Calculated properties

Within r²SCAN, P$_3$TeO$_9$ in Cc, No. 9 is found to have a P–O nearest-neighbor distance of 1.48 Å and a Te–O nearest-neighbor distance of 2.07 Å.